DFT results

Calculations on monoclinic TaV$_{3}$B$_{4}$ (tantalum vanadium boride) (No. 8) with PBEsol yield a N(E) within ~0.4 eV of E$_{F}$ of 0.318 states/eV per atom and an energy relative to the composition-weighted average of TaB and VB in their Cmcm forms of 39.85 meV/atom.
With AM05, we obtain for monoclinic Ti$_{10}$SiGe (No. 12) (remark: doubtful: it includes the strain energy of another functional's geometry) a heat of formation of -0.30 eV per atom.